Simulation summary

Calculations on Al4B4N4Sb3As (space group P-6m2) with PBE+D3(BJ) (remark: doubtful: the cell and its end members may not have kept one structure) yield an excess enthalpy over a mechanical mixture of P-6m2 AlBNAs and P-6m2 AlBNSb of -0.940 meV per atom.